Computed values

formula  space group  system  functional  remark  energy difference ΔE with respect to the I4/m ordered configuration [meV atom⁻¹]
Sr$_{2}$HfTiO$_{6}$  P4/mcc  -  HSEsol  doubtful: it includes the strain energy of another functional's geometry  11.07
Sr$_{2}$TiRuO$_{6}$  P4/mbm  -  TPSS  doubtful: it includes the strain energy of another functional's geometry  7.098
Sr2TiSnO6  P4/mbm  -  revPBE  doubtful: it includes the strain energy of another functional's geometry  -1.812
Sr$_{2}$HfZrO$_{6}$  P4/mbm  -  PBE0  doubtful: it includes the strain energy of another functional's geometry  0.127
Sr$_{2}$HfSnO$_{6}$  P4/mbm  -  MS2  doubtful: it includes the strain energy of another functional's geometry  6.653
Ba2ZrSnO6  P4/mmm  P4/mmm order with 33% unlike pairs  PBEsol  -  17.34